Computed values

compound  symmetry  case  theory  calculated smallest direct gap [eV]
Mg3SSe2(11-20) surface  P3m1  6.2 Å thin film  PBE  2.711
beta-Ge3N4  P6_3/m  -  PBE0@PBE  3.881
BiSbI6  R3  isolated sheet, N = 2 layers  GLLB-SC  3.535
ordered In0.5Ga0.5S0.25Se0.75  Cm  -  HSE06@PBE  1.347